First-principles data

| Formula | Space group | Case | Theory | Remark | Result |
|---|---|---|---|---|---|
| BPSG (Si28B6P4O75 model, Si:B:P = 14:3:2) | - | reaction B-O + H2S → B-SH + H-O of one molecule with one B-O bond, at one 1.37 Å bond between the attacked B (bonded to 3 O) and the leaving O (bonded to 1 B and 1 Si, bond angle 127°), selected for its low transition state | rev-vdW-DF2 on r2SCAN+rVV10 geometries | the same calculation in r2SCAN+rVV10 missed its lab check on reaction energies; the glass is a bond-switching model | ΔE_rxn (vs. free molecule + empty glass, negative = favourable) 0.46 eV |
| gaseous SiMe3(nBu) | - | name: butyltrimethylsilane | binary-encounter-Bethe (BEB) theory on G0W0 levels//ωB97X-D3(BJ) | not checked against measurements | electron energy at the peak of the ionisation cross section 70 eV |
| 2×1-reconstructed (100) face of germanium with each row consisting of identically oriented OH–Ge–Ge–H dimers | - | band of the scissor of CH2 bonded to C and N (mixed with the antisymmetric deformation of CH3 bonded to C; antisymmetric deformation of CH3 bonded to N; 3 modes per cell) at the reacting site after the step O-H* + Hf(NEtMe)4 → O-Hf(NEtMe)3* + HNEtMe, 1.3 nm² surface cell | r2SCAN+rVV10 | not checked against measurements; the product may have lower forms | infrared intensity I⊥ (per cell, field perpendicular to the surface plane) 1.1 km/mol |
| InGaZnO4 quenched into the amorphous state at 3 K ps⁻¹ | - | Zn atom (bonded to 4 O; 3.30 Å from the defect) at an O vacancy with one H 3.4 Å away (charge -1; as H on metal; the missing O was bonded to 2 Ga and 2 Zn; the metals nearest to the vacant site are Zn at 1.3 Å, Zn at 1.6 Å, Ga at 2.3 Å, In at 2.8 Å and Ga at 3.2 Å) | HSE06 on r2SCAN geometries | such values missed their lab check; a learned potential made the glass; it may ionize in a larger cell; metals trap two of the electrons, and in HSE06 such forms are almost never as stable as charge +1 | ⁶⁷Zn quadrupole coupling C_Q (eQV_zz/h) -14.9 MHz |
| GaN | - | gallium-site magnesium adjacent to gallium-site beryllium, M_tot = 1 μ_B at q = -1, M_tot = 0 μ_B at q = -2 | r²SCAN | the pair isn't bound at some charges | generalized coordinate change ΔQ, charge states -1/-2 0.74 amu^½ Å; maximum ionic displacement between the -1 and -2 charge states 0.07 angstrom |
| TiSi2O6 glass | - | one Kr atom, at one cell's bottleneck, in a ring of 3 Ti, 4 Si and 7 O atoms, centred 2.19 Å from the nearest atom of the undisturbed glass, closest contact Kr to O 2.66 Å | r2SCAN+rVV10 | not checked against measurements; a learned potential made the glass | permeation activation energy EP (maximum along the most favorable pathway through the glass, measured from the free gas) 2.04 eV; zero-point energy correction to the permeation barrier 0.02 eV |
| free-standing SnO2(101) thin film (rutile, P42/mnm, 2 cation layers) | - | bare surfaces | r2SCAN+rVV10 | not checked against measurements | surface excess stress parallel to the cell edge of length 4.75 Å (positive values indicate tension) 2.33 N/m; surface stress perpendicular to the 4.75 Å cell edge (tensile positive) 2.63 N/m; surface shear stress magnitude along the 4.75 Å cell vector 0.00 N/m |
| a bilayer of GaSe-type GaInS2 (S-In-Ga-S from the bottom) on SnSe2 in AbC BaaB stacking | - | sites lettered from the bottom, anions in capitals, strained to a common lattice | optB86b-vdW | not checked against measurements | electrostatic potential offset between vacuum plateaus (top minus bottom) 244.5 mV; interlayer shear mode of rigid layers 14.0 cm-1; rigid-layer breathing mode frequency 26.2 cm-1 |
| ordered Hf0.5Zr0.5O2 | Pc | hafnium-site cobalt, polar orthorhombic phase, Hf and Zr in alternate (001) planes, charge 0, spin 5/2, about C1 symmetry, nucleus: Co with 6 O at 1.96 to 2.09 Å, part of the defect and with the most spin | PBEsol on HSE06 geometries | a lower, rearranged state exists | N↑ − N↓ in the atom's Voronoi cell 3.045 electrons |
| Ga-Zn-O in the amorphous phase (Ga:Zn at. ratio 1:1) | - | Zn atom (bonded to 4 O; 2.22 Å from the defect) at interstitial H (charge -1; as a hydroxyl; nearest metals Zn at 2.2 Å, Zn at 2.5 Å, Ga at 2.7 Å, Ga at 2.8 Å and Ga at 3.0 Å) | r²SCAN | such values missed their lab check; a learned potential made the glass; metals trap two of the electrons | ⁶⁷Zn quadrupole coupling C_Q (eQV_zz/h) 25.7 MHz; asymmetry ηQ of the quadrupole coupling tensor 0.06 |
| W_Hf near the amorphous HfO2/WS2 monolayer heterointerface | - | 2.3 Å deep in the a-HfO2 layer measured from interface 1, bonded to 6 O | TASK | one site in one model; shallow levels aren't counted | stable charge state across the band gap of monolayer WS2 2 e |
| solid Os3(CO)10ClH | - | molecular crystal, space group P-1, 2 formula units per primitive cell | rev-vdW-DF2 | this method missed its lab check on differences between like compounds; this functional's sublimation energies depend on the pseudopotentials | electronic energy change on sublimation (no vibrational terms) 103.4 kJ mol⁻¹; Δ_subH at 298 K 98.8 kJ mol⁻¹; negative of the intermolecular lattice energy 106.2 kJ mol⁻¹; ΔE_relax (isolated molecule, crystal geometry → optimized geometry) -2.8 kJ mol⁻¹ |